C15 CuBe$_2$ (111) surface by learned potential, on a structure that it relaxed and DFT didn't => adsorption energy of H by a learned potential, on a structure that it relaxed and DFT didn't -0.84 eV, adsorption energy of CH3 by a learned potential, on a structure that it relaxed and DFT didn't -0.30 eV, adsorption energy of H less that of CH3 by a learned potential, on a structure that it relaxed and DFT didn't -0.54 eV
Ni$_4$ZnSb$_2$ (0001) surface [R3m] by learned potential, on a structure that it relaxed and DFT didn't => adsorption energy of H by a learned potential, on a structure that it relaxed and DFT didn't 0.37 eV